{"compound": "monoclinic SrCaFeN₂", "space_group": "C2/m", "method": "PBEsol", "remark": "not the ground state", "⟨dNN⟩ (Sr site, 4-fold coordination) [Å]": 2.576}